Calculated properties

When AlGaIn₆As₈ in R3m is calculated with PET-OMAD-S (machine-learned potential), the single-crystal elastic constant C44 is 22.55 GPa, the νH is 0.294, the empirically predicted hardness HV is 3.938 GPa, the vL (polycrystal) is 4.092 km/s, the speed of sound (shear waves, polycrystal) is 2.209 km/s and the Debye temperature (elastic) is 245.0 K.
When MgMnNi2C in P4/mmm is calculated with PET-OMat-S (machine-learned potential) (remark: not the ground state), the single-crystal elastic constant C44 is 79.29 GPa, the νH is 0.259, the vL (polycrystal) is 6.651 km/s, the speed of sound (shear waves, polycrystal) is 3.791 km/s and the Debye temperature (elastic) is 560.7 K.
We ran HSE06 on SnIrZrLi in F4̄3m and found that its single-crystal elastic constant C44 is 110.9 GPa, its νH is 0.268, its vL (polycrystal) is 5.145 km/s, its speed of sound (shear waves, polycrystal) is 2.899 km/s and its Debye temperature (elastic) is 376.1 K.
When CdIn2PbAs4 in I-42m is calculated with PBEsol, the single-crystal elastic constant C44 is 30.72 GPa, the νH is 0.311, the vL (polycrystal) is 3.669 km/s, the speed of sound (shear waves, polycrystal) is 1.923 km/s and the Debye temperature (elastic) is 208.8 K.
When IrRhZnAl in F-43m is calculated with HSE06, the single-crystal elastic constant C44 is 125.3 GPa, the νH is 0.276, the vL (polycrystal) is 5.623 km/s, the speed of sound (shear waves, polycrystal) is 3.129 km/s and the Debye temperature (elastic) is 438.0 K.
We ran HSE06 on ZnPt₂Sc₃ in P4/mmm and found that its single-crystal elastic constant C44 is 61.88 GPa, its νH is 0.288, its vL (polycrystal) is 4.562 km/s, its speed of sound (shear waves, polycrystal) is 2.491 km/s and its Debye temperature (elastic) is 315.1 K.
When NiIrMo₂ in P4/mmm is calculated with PET-OMAD-S (machine-learned potential), the single-crystal elastic constant C44 is 167.6 GPa, the νH is 0.289, the vL (polycrystal) is 5.784 km/s, the speed of sound (shear waves, polycrystal) is 3.153 km/s and the Debye temperature (elastic) is 437.7 K.
When GaTi₂LaC in P4/mmm is calculated with PET-OMat-S (machine-learned potential), the single-crystal elastic constant C44 is 25.45 GPa, the νH is 0.289, the vL (polycrystal) is 5.380 km/s, the speed of sound (shear waves, polycrystal) is 2.931 km/s and the Debye temperature (elastic) is 364.8 K.
We ran PET-MAD-S 1.6 (machine-learned potential) on Ga₃CuAs₂Se₂ in P4̄m2 and found that its single-crystal elastic constant C44 is 44.72 GPa, its νH is 0.271, its vL (polycrystal) is 4.489 km/s, its speed of sound (shear waves, polycrystal) is 2.514 km/s and its Debye temperature (elastic) is 295.6 K.
When InGa4AlN6 in P3m1 is calculated with GFN1-xTB (tight binding), the single-crystal elastic constant C44 is 36.90 GPa, the νH is 0.289, the empirically predicted hardness HV is 6.994 GPa, the vL (polycrystal) is 5.491 km/s, the speed of sound (shear waves, polycrystal) is 2.990 km/s and the Debye temperature (elastic) is 417.2 K.
When InSc₂Se in R3m is calculated with MACE-MPA-0 (machine-learned potential), the single-crystal elastic constant C44 is 43.16 GPa, the νH is 0.284, the vL (polycrystal) is 4.427 km/s, the speed of sound (shear waves, polycrystal) is 2.431 km/s and the Debye temperature (elastic) is 284.3 K.
When BeMg3S3Se in R3m is calculated with PET-OMat-S (machine-learned potential), the single-crystal elastic constant C44 is 14.05 GPa, the νH is 0.355, the vL (polycrystal) is 5.714 km/s, the speed of sound (shear waves, polycrystal) is 2.708 km/s and the Debye temperature (elastic) is 324.8 K.
We ran MACE-MPA-0 (machine-learned potential) on Ag₃RbTe₂ in P3̄m1 (remark: doubtful: it relaxed to a cell whose proportions differ from the given one's by over 8%) and found that its single-crystal elastic constant C44 is 8.83 GPa, its νH is 0.272, its vL (polycrystal) is 2.034 km/s, its speed of sound (shear waves, polycrystal) is 1.139 km/s and its Debye temperature (elastic) is 112.0 K.
When Sr4ZnO5 in I4/mmm is calculated with rigid-ion Morse (force field), the single-crystal elastic constant C44 is 32.68 GPa, the νH is 0.267, the vL (polycrystal) is 5.133 km/s, the speed of sound (shear waves, polycrystal) is 2.893 km/s and the Debye temperature (elastic) is 382.1 K.
When SnHgCuAgS₄ in I4̄ is calculated with MACE-MPA-0 (machine-learned potential), the single-crystal elastic constant C44 is 24.50 GPa, the νH is 0.359, the vL (polycrystal) is 3.723 km/s, the speed of sound (shear waves, polycrystal) is 1.744 km/s and the Debye temperature (elastic) is 203.7 K.
We ran Stillinger-Weber (force field) on HgCd₂S₂Te in P3m1 and found that its single-crystal elastic constant C44 is 24.02 GPa, its νH is 0.298, its vL (polycrystal) is 3.769 km/s, its speed of sound (shear waves, polycrystal) is 2.022 km/s and its Debye temperature (elastic) is 222.4 K.